Calculated properties

crystal, case, method, remark, Ga 1s BE shift (initial state only) vs. mean Ga BE of the defect-free film [eV], "Ga 1s binding energy shift in the initial-state approximation, relative to the same atom without the defect [eV]"
"a-InGaZnO4 (low density, 5.24 g/cc)", "Ga atom (bonded to 4 O; 3.27 Å from the defect) at interstitial H (charge +1; as a hydroxyl; nearest metals Ga at 2.3 Å, Zn at 2.6 Å, Zn at 2.8 Å, Ga at 3.3 Å and In at 3.5 Å)", r2SCAN, "not checked against measurements; a learned potential made the glass; without the cell's charged background, about 0.2 eV higher per unit of positive charge; with the core hole its sign may differ", -0.20, 0.03
amorphous In-Ga-Zn-O (In:Ga:Zn = 1:3:2), "Ga atom (bonded to 4 O; 3.65 Å from the defect) at interstitial H (charge -1; as a hydroxyl; nearest metals Ga at 2.4 Å, Zn at 2.5 Å, Zn at 2.5 Å, Zn at 2.7 Å and Ga at 2.7 Å)", r2SCAN, "not checked against measurements; a learned potential made the glass; metals trap two of the electrons, and in HSE06 such forms are almost never as stable as charge +1; includes a lasting rearrangement of the glass; without the cell's charged background, about 0.2 eV higher per unit of positive charge; with the core hole its sign may differ", -0.13, -0.10
amorphous form of Ga2O3, "Ga atom (bonded to 4 O; 3.81 Å from the defect) at an O vacancy holding two H (charge +2; as one H on metal and a hydroxyl; the missing O was bonded to 3 Ga; nearest metals Ga at 1.8 Å, Ga at 1.9 Å, Ga at 2.4 Å, Ga at 3.1 Å and Ga at 3.5 Å)", r2SCAN, "not checked against measurements; a learned potential made the glass; without the cell's charged background, about 0.2 eV higher per unit of positive charge; with the core hole its sign may differ", -0.27, -0.09
amorphous In-Ga-Zn-O (In:Ga:Zn = 1:1:2), "Ga atom (bonded to 4 O; 3.20 Å from the defect) at interstitial H (charge -1; as a hydroxyl; nearest metals Zn at 2.4 Å, Ga at 2.6 Å, Ga at 2.7 Å, Zn at 3.0 Å and Ga at 3.0 Å)", r2SCAN, "not checked against measurements; a learned potential made the glass; metals trap two of the electrons, and in HSE06 such forms are almost never as stable as charge +1; without the cell's charged background, about 0.2 eV higher per unit of positive charge; with the core hole its sign may differ", -0.26, 0.02
amorphous In-Ga-Zn-O (In:Ga:Zn = 1:4:1), "Ga atom (bonded to 4 O; 3.60 Å from the defect) at an O vacancy holding one H (charge +1; as H on metal; the missing O was bonded to 3 Ga; nearest metals Ga at 1.8 Å, Ga at 2.0 Å, Ga at 2.1 Å, Ga at 2.8 Å and Ga at 3.4 Å)", r2SCAN, "not checked against measurements; a learned potential made the glass; without the cell's charged background, about 0.2 eV higher per unit of positive charge; with the core hole its sign may differ", 0.56, 0.05
Ga-Zn-O in the amorphous phase (Ga:Zn at. ratio 1:1), "Ga atom (bonded to 4 O; 3.16 Å from the defect) at an O vacancy (charge +2; the missing O was bonded to 2 Ga and 1 Zn; nearest metals Ga at 1.9 Å, Ga at 2.0 Å, Zn at 2.2 Å, Zn at 3.1 Å and Ga at 3.2 Å)", r2SCAN, "not checked against measurements; a learned potential made the glass; without the cell's charged background, about 0.2 eV higher per unit of positive charge; with the core hole its sign may differ", 0.48, 0.55
amorphous In-Ga-Zn-O (In:Ga:Zn = 1:2:1), "Ga atom (bonded to 5 O; 2.33 Å from the defect) at an O vacancy holding one H (charge +1; as H on metal; the missing O was bonded to 3 Ga; nearest metals Ga at 1.9 Å, Ga at 2.3 Å, Ga at 2.3 Å, Zn at 2.5 Å and Ga at 3.4 Å)", r2SCAN, "not checked against measurements; a learned potential made the glass; without the cell's charged background, about 0.2 eV higher per unit of positive charge; with the core hole its sign may differ", 0.33, 0.26